Computed values

When trigonal GdCrTeO6 (#163) is calculated with r2SCAN+U, the magnitude of the Cr quadrupole coupling constant is 3.34 MHz, the highest Cr NQR frequency is 1.67 MHz, the tellurium electric field gradient (V_zz) is 3.05 ×10²¹ V/m², the Te-site field-gradient asymmetry parameter is 0.04, the oxygen electric field gradient (V_zz) is 9.67 ×10²¹ V/m² and the O-site field-gradient asymmetry parameter is 0.68.
When monoclinic KBaAsS4 (#11) is calculated with r2SCAN+rVV10, the As 4p electron count per atom (filled states) is 2.8, the S 3p electron count per atom (filled states) is 4.8 and the S 3p-band center vs. VBM (occupied states) is -1.68 eV.
When monoclinic PdAu8In2 (#12) is calculated with r2SCAN, the reflectivity for light of wavelength 450 nm is 56 %, the reflectivity for light of wavelength 550 nm is 66 %, the reflectivity for light of wavelength 633 nm is 71 % and the reflectivity for light of wavelength 650 nm is 72 %.
When monoclinic RbHTeOF4 (#15) is calculated with r2SCAN, the d_NN(H–O) is 0.98 Å, the d_NN(H–F) is 1.65 Å, the d_NN(Te–O) is 1.91 Å, the d_NN(Te–F) is 1.98 Å and the d_NN(Rb–F) is 2.84 Å.
We ran r2SCAN on rhombohedral Zr8C5N3 (#166) and found that its average net Bader charge per Zr atom is 2.03 e, its average net Bader charge per C atom is -2.11 e and its average net Bader charge per N atom is -1.89 e.
When orthorhombic NbWNi6 (#25) is calculated with r2SCAN, the reflectivity for light of wavelength 450 nm is 62 %, the reflectivity for light of wavelength 550 nm is 60 %, the reflectivity for light of wavelength 633 nm is 60 % and the reflectivity for light of wavelength 650 nm is 60 %.
We ran r2SCAN+U on Ni5O4(AsO4)2 (C2) and found that its stiffness coefficient c46 is 4.4 GPa.
We ran r2SCAN on tetragonal FeNiIr2 (#119) and found that its CIE L* is 86, its a* is -1, its b* value is 0.00 and its chroma (C*_ab) is 1.
When monoclinic Ca2HfNbAs4 (#10) is calculated with r2SCAN, the K_0 is 83 GPa.
We ran r2SCAN+U on cubic NaTl2MoF6 (#225) and found that its Tl 6s electron count per atom (filled states) is 1.9, its Tl 6s-band center vs. VBM (occupied states) is -3.43 eV, its Tl 6p electron count per atom (filled states) is 0.4, its Tl 6p-band center vs. VBM (occupied states) is -4.43 eV, its Mo 4d electron count per atom (filled states) is 3.9 and its Mo 4d-band center vs. VBM (occupied states) is -2.43 eV.
When Y2PuN3 (C2/m) is calculated with r2SCAN, the N(E_F) with SOC is 0.47 per eV per atom.
We ran r2SCAN+rVV10 on orthorhombic YSeCl (#59) and found that its V/N is 29 Å3/atom.